First-principles data

compound, space group, experiment, functional, result
ZnGa2GeP4, I-4, -, r2SCAN, G-modulus 57 GPa; Young's modulus 139 GPa
V2Ru3Si, P-3m1, -, r2SCAN, G-modulus 131 GPa; Young's modulus 338 GPa
Hf3Ti2Co2Pd13, P4/mmm, -, r2SCAN, G-modulus 95 GPa; Young's modulus 244 GPa
CmSI, P21/c, -, r²SCAN+rVV10, G-modulus 22 GPa; Young's modulus 57 GPa
HgGa6GeAs8, F-43m, -, r2SCAN, G-modulus 37 GPa; Young's modulus 93 GPa
Zr6RuO, P-1, -, r2SCAN, G-modulus 65 GPa; Young's modulus 167 GPa
MoCo, P2_1/m, -, PBEsol, G-modulus 106 GPa; Young's modulus 281 GPa
BiAuO2, C2/m, -, r2SCAN, G-modulus 18 GPa; Young's modulus 47 GPa
Co3Ni4Pt, Amm2, -, r2SCAN, G-modulus 78 GPa; Young's modulus 211 GPa
Mn2Pd3S6, R-3m, -, r2SCAN, G-modulus 19 GPa
PbMgCd4O2(OH)6F4, Pm, -, r²SCAN+rVV10, G-modulus 34 GPa; Young's modulus 93 GPa
VSiSe3, R-3, -, r²SCAN+rVV10, G-modulus 22 GPa; Young's modulus 55 GPa
Co3CuAl4, Im-3m, -, r2SCAN, G-modulus 97 GPa; Young's modulus 241 GPa
Pb3In4O12, R3, -, r2SCAN, G-modulus 53 GPa; Young's modulus 142 GPa
CrSi2O5, C2/m, -, r²SCAN+U+rVV10, G-modulus 23 GPa; Young's modulus 56 GPa
silicon diphosphate, C2, -, r2SCAN, G-modulus 109 GPa; Young's modulus 270 GPa
Mg2Cd3S5, Cmc21, -, r²SCAN+rVV10, G-modulus 18 GPa; Young's modulus 48 GPa
YMgFeCo3, R3m, -, r2SCAN, G-modulus 45 GPa; Young's modulus 120 GPa
BaLaNb2O7, Imma, -, r2SCAN, G-modulus 75 GPa; Young's modulus 196 GPa
beta-TeO2, Pbca, "TeO2 (P41212): Young's modulus = 45 GPa; TeO2 (paratellurite, P41212): shear modulus = 19 GPa (298 K, isotropic average)", r2SCAN, G-modulus 17 GPa; Young's modulus 42 GPa
Zr2CrB2, P4/mbm, -, r2SCAN, G-modulus 126 GPa; Young's modulus 303 GPa
HfMnB4, Pbam, -, r2SCAN, G-modulus 208 GPa; Young's modulus 485 GPa
Zr2Sb2O7, P42/ncm, -, r2SCAN, G-modulus 55 GPa; Young's modulus 148 GPa
Ba8Mo8O23, I4/mmm, -, r2SCAN, G-modulus 91 GPa; Young's modulus 232 GPa
Ga2AlSbSe3, Cm, -, r²SCAN+rVV10, G-modulus 28 GPa; Young's modulus 70 GPa
ruthenium diselenide, Pa-3, -, r²SCAN+rVV10, G-modulus 106 GPa; Young's modulus 259 GPa
FrRbKAs, F-43m, -, r2SCAN, G-modulus 7 GPa; Young's modulus 18 GPa
Fe21Al9O40, C2, -, r²SCAN+U, G-modulus 74 GPa; Young's modulus 195 GPa
Li2CdGe, Fm-3m, -, r²SCAN+D4, G-modulus 18 GPa; Young's modulus 48 GPa
Sc10ZrO2N10, C2/m, -, r2SCAN, G-modulus 148 GPa; Young's modulus 355 GPa
MnVWTe6, P3m1, -, r2SCAN, G-modulus 14 GPa; Young's modulus 35 GPa
Mn3Ir8PtB4, R3m, -, r2SCAN, G-modulus 132 GPa; Young's modulus 338 GPa